Calculated properties

Task: estimate the RPBE result for C substituting for Si at the (101) twin boundary in C54 TiSi2 (one solute atom per 0.80 nm², with a the shortest axis and c the longest) (remark: not checked against measurements).
Answer: ΔW_sep per solute atom (Rice-Wang), solute at the most stable site of either fracture surface, negative for embrittlement -1.01 eV

Q: What does r²SCAN give for an O atom (bonded to 2 In and 2 Zn; 3.04 Å from the defect) at an O vacancy (charge +2; the missing O was bonded to 2 In and 1 Zn; nearest metals In at 2.3 Å, In at 2.4 Å, Zn at 2.8 Å, In at 2.8 Å and In at 3.1 Å) in amorphous In-Ga-Zn oxide (In:Ga:Zn = 2:1:2) (remark: such values missed their lab check; a learned potential made the glass)?
A: The oxygen-17 quadrupolar coupling C_Q is 1.26 MHz and the electric-field-gradient (EFG) asymmetry η is 0.68.

Q: What does transition-state theory on rev-vdW-DF2//r2SCAN+rVV10 give for the reaction [C4H9S]* + RuCpEt(CO)2 → Et* + [C4H9S]Ru(C5H5)(CO)2 (RuCpEt(CO)2 = dicarbonyl(cyclopentadienyl)(ethyl)ruthenium) at a full inhibitor layer of butanethiol (bound by BuSH → C4H9S* + ½ H2; 5.7 per nm²) on bare Ru(0001) slab (1.57 nm² cell, gas at 10 Pa) (remark: not checked against measurements; from a constrained structure, not a true saddle; the final products' energy is unknown; with estimated vibrations)?
A: The log10 of the net rate per site in s⁻¹ at 150 °C, ignoring competing reactions is -71.9, the log10 of the net rate per site in s⁻¹ at 250 °C, ignoring competing reactions is -58.8 and the log10 of the net rate per site in s⁻¹ at 350 °C, ignoring competing reactions is -49.8.

Q: What does r2SCAN+rVV10 give for a full inhibitor layer of diethyl disulfide (bound by Et2S2 → 2 C2H5S*) on bare Mo(110) slab (1.54 nm² cell, 2.6 molecules per nm²) (remark: this method missed its lab check on layers' densities and losses)?
A: The layer-averaged reaction energy per molecule is -5.39 eV and the ΔE_rxn for re-adsorbing the most weakly bound molecule is -4.63 eV.

Q: What does ωB97M-V/SMD//B3LYP-D4 give for the first intermediate in the aqueous cleavage of the Si-Si bond of SiH(OSiH3)2-SiH3 (a cluster model of silicon's native oxide) by water (3 further explicit waters, in pure water, associative path; at this point: adduct)?
A: The bond order (Wiberg) of the Si–Si linkage to the departing fragment is 0.90, the partial charge on the central Si from IAO population analysis is 1.23 e and the charge of the departing Si atom in the intrinsic atomic orbital basis is 0.29 e.

Task: estimate the RPBE//rev-vdW-DF2 result for (CH3)3CN(ads) → CH3C(CH2)(CH3)N(ads) + H(ads) on Si-terminated Mo3Si(110) (remark: not checked against measurements).
Answer: reaction energy for separately adsorbed reactants and products 0.46 eV

Task: estimate the LDA on r2SCAN+rVV10 geometries result for a free-standing (101) film of 6 cation layers cut from tetragonal (P42/nmc) HfO2 (indexed on a 3.6 × 3.6 × 5.2 Å cell, bare, doped with 2 Al for Hf and 1 O vacancy per 45 Å² cell, dopants in the outermost cation layer) (remark: not checked against measurements; the doped film is only metastable).
Answer: solution energy relative to corundum and monoclinic HfO2 0.648 eV per Al and ΔE_vac(doped) − ΔE_vac(undoped) with ΔE_vac taken as dopant-side face minus far face 0.10 eV

Task: estimate the PBEsol ΔSCF on r2SCAN+rVV10 geometries result for a C atom (in a molecule with no bond to the surface; bonded to 3 H and O) of intact adsorbed MeOH on α-cristobalite SiO2 (101) with silanol number α_OH = 4.9 nm⁻² (single silanols) (coverage 0.61 per nm²) (remark: its lab check passed, but had no case like this).
Answer: BE(C 1s) relative to E_vac of the surface prior to adsorption (single-line experimental calibration) 292.64 eV

Task: estimate the r2SCAN+rVV10//rev-vdW-DF2 result for the reaction Ni(CH2CHCH2)2(g) + 6 SiH2Cl2(g) → NiSi2(s) + 4 SiHCl3(g) + 2 CH3CHCH2(g) + 3 H2(g) (remark: this method missed its lab check, putting depositions too far uphill).
Answer: electronic energy of reaction -3.33 eV, reaction free energy ΔG(T = 200 °C, p_i = 1 bar for each gas) -4.23 eV, reaction free energy ΔG(T = 300 °C, p_i = 1 bar for each gas) -4.42 eV and reaction free energy ΔG(T = 400 °C, p_i = 1 bar for each gas) -4.62 eV

Q: What does scalar-relativistic r2SCAN give for an isolated pair of neutral B and I atoms (lowest electronic state found, classical scattering by the repulsive part of the potential, B striking I at rest, by laboratory energy) (remark: not checked against measurements)?
A: The nuclear stopping cross section per target atom at a projectile energy of 109 eV is 46.4 eV Å², the nuclear stopping cross section per target atom at a projectile energy of 326 eV is 75.0 eV Å², the nuclear stopping cross section per target atom at a projectile energy of 1085 eV is 114 eV Å² and the nuclear stopping cross section per target atom at a projectile energy of 3256 eV is 142 eV Å².

Q: What does r2SCAN + T-matrix and Boltzmann transport give for interstitial Zn in diamond cubic Si (Fd-3m) (neutral, 1e20 defects/cm³) (remark: this method missed its lab check)?
A: The κ_lat(200 K) is 110 W m-1 K-1, the κ_lat(400 K) is 59.7 W m-1 K-1 and the κ_lat(600 K) is 42.2 W m-1 K-1.

Q: What does optB88-vdW on rev-vdW-DF2 geometries give for an ordered monolayer of the thiol C11H25NS (R-SH → RS* + ½ H2, R = 11-aminoundecyl) on unmodified copper (111) (3.64 molecules per nm², 1 per cell) (remark: not checked against measurements; noisy by about 0.05 eV)?
A: The bare-substrate work function is 5.08 eV.